DFT results

Q: What does an estimate of the branch point (r2SCAN) give for MgB2O4 (Pbcn)?
A: The height of the branch point above the valence-band top is 3.42 eV.